Computed values

Task: estimate the MACE-MPA-0 (machine-learned potential) result for Ge₃SSe₂ (P3̄m1).
Answer: shear modulus (VRH average) 32.81 GPa, VRH-averaged elastic modulus E 84.07 GPa, C11 106.0 GPa, C12 34.74 GPa, C13 51.64 GPa and C33 88.31 GPa

Task: estimate the GFN1-xTB (tight binding) result for Si₅Sn₃ (P4̄3m).
Answer: shear modulus (VRH average) 25.40 GPa, VRH-averaged elastic modulus E 68.26 GPa, C11 99.81 GPa, C12 59.06 GPa, C44 29.44 GPa and polycrystalline Poisson's ratio ν (Hill average) 0.343

Q: What does PET-MAD-S 1.6 (machine-learned potential) give for AsClF₂La₂ (P4mm)?
A: The shear modulus (VRH average) is 30.54 GPa, the VRH-averaged elastic modulus E is 80.74 GPa, the C11 is 119.8 GPa, the C12 is 45.17 GPa, the C13 is 60.11 GPa and the C33 is 109.0 GPa.

Task: estimate the MACE-MPA-0+D3(BJ) (machine-learned potential) result for Al₂LuO₆Sc (R3).
Answer: shear modulus (VRH average) 97.40 GPa, VRH-averaged elastic modulus E 242.6 GPa, C11 371.6 GPa, C12 167.4 GPa, C13 82.64 GPa and C33 170.0 GPa

Q: What does MACE-MPA-0 (machine-learned potential) give for AgCuTa2O6 (R32)?
A: The shear modulus (VRH average) is 74.14 GPa, the VRH-averaged elastic modulus E is 196.2 GPa, the C11 is 301.7 GPa, the C12 is 128.8 GPa, the C13 is 137.1 GPa and the C33 is 259.2 GPa.

Q: What does DFT-r2SCAN give for rhombohedral GeSe (R3m)?
A: The shear modulus (VRH average) is 21.79 GPa, the VRH-averaged elastic modulus E is 53.37 GPa, the C11 is 97.02 GPa, the C12 is 27.88 GPa and the C13 is 22.89 GPa.

Q: What does PET-OMat-S (machine-learned potential) give for TaCu (C2/m)?
A: The shear modulus (VRH average) is 49.14 GPa and the VRH-averaged elastic modulus E is 135.1 GPa.

Task: estimate the PET-OMat-S (machine-learned potential) result for hexagonal close-packed La.
Answer: shear modulus (VRH average) 7.34 GPa, VRH-averaged elastic modulus E 19.78 GPa, C11 29.03 GPa, C12 18.11 GPa, C13 14.17 GPa and C33 45.28 GPa
When La (dhcp, P63/mmc) is measured, the Young's modulus is 38 GPa. When La (α, hexagonal, P63/mmc) is measured, the shear modulus is 15 GPa.

Q: What does DFT-PBEsol give for Hg₃S₂Se (I4̄m2) (remark: doubtful)?
A: The shear modulus (VRH average) is 14.30 GPa, the VRH-averaged elastic modulus E is 39.59 GPa, the C11 is 83.15 GPa, the C12 is 36.47 GPa, the C13 is 51.54 GPa and the C33 is 66.88 GPa.

Task: estimate the SevenNet-0 (machine-learned potential) result for Pd (Fm-3m).
Answer: shear modulus (VRH average) 44.51 GPa, VRH-averaged elastic modulus E 122.5 GPa, C11 192.3 GPa, C12 150.0 GPa and C44 72.92 GPa
In experiments on it, the shear modulus is 44.1 GPa (polycrystal, 293 K), the Young's modulus is 117 GPa (fcc), the C11 is 224.5 GPa (single crystal), the C12 is 176.04 GPa (fcc, single crystal, 300 K, adiabatic) and the C44 is 71.2 GPa (0 K, adiabatic).

Q: What does MACE-MPA-0 (machine-learned potential) give for Ba₂CaO₉Ta₃ (P4/mmm)?
A: The shear modulus (VRH average) is 63.98 GPa, the VRH-averaged elastic modulus E is 170.5 GPa, the C11 is 318.5 GPa, the C12 is 99.67 GPa, the C13 is 93.02 GPa and the C33 is 321.5 GPa.

Q: What does DFT-r2SCAN give for zincblende InP (F4̄3m)?
A: The shear modulus (VRH average) is 34.84 GPa, the VRH-averaged elastic modulus E is 89.26 GPa, the C11 is 97.76 GPa, the C12 is 52.89 GPa and the C44 is 46.81 GPa.
Measurements on it find a shear modulus of 36.5 GPa (zincblende, isotropic polycrystal average), a Young's modulus of 95 GPa (polycrystal), a C11 of 101.1 GPa (zincblende, 300 K), a C12 of 56.1 GPa (298 K) and a C44 of 46 GPa (cubic ZnS structure).

Task: estimate the PET-OMAD-S (machine-learned potential) result for HfC (Fm-3m) (on the lattice of TaC).
Answer: shear modulus (VRH average) 211.1 GPa, VRH-averaged elastic modulus E 536.5 GPa, C11 845.2 GPa, C12 162.9 GPa, C44 151.5 GPa and polycrystalline Poisson's ratio ν (Hill average) 0.271
Measurements on unstrained HfC (B1 NaCl, Fm-3m) find a C11 of 500 GPa (298 K), a C12 of 114 GPa (298 K) and a C44 of 180 GPa (298 K). Measurements on unstrained HfC (Fm-3m) find a Young's modulus of 424.4 GPa (298 K, density 11.94 g/cm3) and a Poisson's ratio of 0.166 (ceramic). Measurements on unstrained HfC (rock salt, Fm-3m) find a shear modulus of 179 GPa.

Task: estimate the PET-OMat-S (machine-learned potential) result for PtRu₃ (Pm3̄m) (constrained to the Fe₃Pt lattice).
Answer: shear modulus (VRH average) 243.4 GPa, VRH-averaged elastic modulus E 616.8 GPa, C11 672.4 GPa, C12 326.0 GPa, C44 305.7 GPa and polycrystalline Poisson's ratio ν (Hill average) 0.267

Q: What does PET-OMat-S (machine-learned potential) give for Ga₂Hf₆Mo (P6̄2m)?
A: The shear modulus (VRH average) is 28.41 GPa, the VRH-averaged elastic modulus E is 78.54 GPa, the C11 is 149.0 GPa, the C12 is 83.69 GPa, the C13 is 107.2 GPa and the C33 is 112.2 GPa.

Q: What does PET-OMat-S (machine-learned potential) give for Pb5STe4 (I4/mmm)?
A: The shear modulus (VRH average) is 19.48 GPa, the VRH-averaged elastic modulus E is 50.16 GPa, the C11 is 64.14 GPa, the C12 is 41.43 GPa, the C13 is 11.97 GPa and the C33 is 94.95 GPa.